First-principles data

Q: What does GGA-PBEsol give for BaRuN3 (space group Pmc2_1)?
A: The formation energy is -0.3 eV per atom.